When Ruddlesden-Popper Ba₄S₁₀Zr₃ (#139) is calculated with hybrid DFT (HSE06), the electronic permittivity is 6.87, the refractive index is 2.62, the birefringence is 0.081, the reflectance below the gap is 0.200 and the electronic polarisability is 70.3 Å³ per formula unit.